First-principles data

With HISS+SOC, we obtain for LaLuRh5B4 (Fmm2) a theoretical band-gap energy of 0.00 eV.
With DFT-PBEsol, we obtain for a neutral W vacancy (V<sub>W</sub>) (site 3 of 3) in HfW<sub>3</sub>N<sub>2</sub> (P4mm, tetragonal) (24-atom supercell) a D(E) averaged from about 0.4 eV below to about 0.4 eV above E<sub>F</sub> of 0.474 states/eV per atom.
With DFT-PBEsol, we obtain for the (110) surface of MgV2Ir3 (P4/mmm) (9.9 Å film) a surface formation energy of 2.60 J m-2.
Calculations on a neutral H interstitial defect (H<sub>i</sub>) in Al<sub>7</sub>As<sub>4</sub>Sb<sub>3</sub> (Imm2, orthorhombic) (70-atom supercell) with DFT-PBEsol yield a largest displacement magnitude among host-lattice atoms of 0.403 Å.